Calculated properties

PBEsol on r²SCAN+rVV10 geometries gives a freestanding (101)-oriented tetragonal HfO₂ (P42/nmc) thin film with a thickness of 6 cation layers (indexed on a 3.6 × 3.6 × 5.2 Å cell, bare, doped with 1 La for Hf and 1 interstitial H per 45 Å² cell, dopants in the middle layers) (remark: not checked against measurements; the doped film is only metastable) a dopant formation energy with H₂O and hexagonal La₂O₃ as sources and monoclinic HfO₂ as sink of 0.472 eV per La and a doping-induced change in vacuum-level offset (absolute value) of 0.19 eV. PBEsol on r²SCAN+rVV10 geometries predicts that a freestanding (001)-oriented Hf₀.₅Zr₀.₅O₂ thin film 6 cation layers thick, cut from the ferroelectric orthorhombic Pca2_1 phase (polar axis c, Hf and Zr in alternate planes, 1×2 cell, with 2 × (OH⁻ added on the positive face and H⁺ added on the negative face), doped with 1 La for Hf and 1 interstitial H per 53 Å² cell, dopants in the outermost cation layer at the polarization's positive face) (remark: not checked against measurements) has a dopant formation energy with H₂O and hexagonal La₂O₃ as sources and monoclinic HfO₂ as sink of -1.742 eV per La. LDA on r²SCAN+rVV10 geometries gives a freestanding (100)-oriented ZrO₂ thin film 6 cation layers thick, cut from the ferroelectric orthorhombic Pca2_1 phase (polar axis c, 1×2 cell, bare, doped with 1 La for Zr and 1 interstitial H per 51 Å² cell, dopants in the outermost cation layer) (remark: not checked against measurements; the doped film is only metastable) a dopant formation energy with H₂O and hexagonal La₂O₃ as sources and monoclinic ZrO₂ as sink of -2.132 eV per La and a change in E_vac(dopant side) − E_vac(far side) due to doping of -0.87 eV.